DFT results

formula & space group & system & theory & remark & result \\
\hline
MnAgPO$_{4}$ & P-1 & (011) surface plane, outermost layer 2 O, subsurface 2 O and Ag$_{2}$MnP$_{2}$, from the bulk band edges & HSE06 & - & ionisation energy 6.52 eV \\
V$_{2}$O$_{9}$Se$_{2}$ & P2$_{1}$/c & Cl$_{\mathrm{O}}$ defect, site 4e at 0.06 0.54 0.84 & r²SCAN+rVV10 with HSE06 band edges & further charges may be stable & (+/0) level relative to the valence band maximum 2.41 eV; (+/0) level's depth below the conduction band minimum 0.89 eV \\
InZnMg$_{2}$ & P4/mmm & (102) surface plane, outermost layer Mg, subsurface ZnIn & r2SCAN & - & WF 3.82 eV \\
forsterite (Mg$_{2}$SiO$_{4}$) & Pnma & Al$_{\mathrm{Si}}$ defect & r²SCAN with HSE06 band edges & further charges may be stable & zero-phonon line for electron capture in charge state 0 4.61 eV; relaxation energy for electron capture in charge state 0 1.40 eV; average phonon energy ⟨ħω⟩ for electron trapping at a defect of charge 0 69 meV; lower limit of the Huang-Rhys parameter for electron capture at q = 0 20.2; classical NMP barrier (e⁻ capture, initial charge state 0) 1.84 eV; free-to-bound emission peak (radiative electron capture, initial q = 0) 3.21 eV \\